First-principles data

| formula | symmetry | theory | E_form [eV per atom] |
|---|---|---|---|
| GdIrGe (gadolinium iridium germanide) | No. 62 | r2SCAN | -0.9 |
| Fe-Pd-Sn compound FePd9Sn2 | No. 123 | r2SCAN | -0.4 |
| RbGd2CuSe4 | Cmcm | r²SCAN+rVV10 | -1.7 |
| La3Cu4P4 (lanthanum copper phosphide) | No. 71 | r2SCAN | -1.0 |
| marcasite-type manganese diantimonide | - | r2SCAN | -0.1 |
| (VO)2(SeO3)2·5H2O | No. 15 | r²SCAN+U+rVV10 | -1.3 |
| W3Cr5 | Amm2 | r2SCAN | 0.2 |
| C20H17ClN2O4 | No. 1 | r²SCAN+rVV10 | -0.1 |
| C20H18O2 | No. 2 | r²SCAN+rVV10 | -0.1 |
| Na4CaP2 | R-3m | r2SCAN | -0.6 |
| NaBa3RhO6 (sodium barium rhodium oxide) | No. 167 | r2SCAN | -2.2 |
| Tb12Re5C15 (terbium rhenium carbide) | No. 189 | r2SCAN | -0.5 |
| K2ZrRe2N6 (potassium zirconium rhenium nitride) | No. 12 | r2SCAN | -0.6 |
| Sr-Ca-Ga compound SrCaGa2 | No. 63 | r2SCAN | -0.5 |
| C18H10F12I2N2 | No. 2 | r²SCAN+rVV10 | -0.6 |
| Li4U3TiS8 (lithium uranium titanium sulfide) | No. 166 | r2SCAN | -1.7 |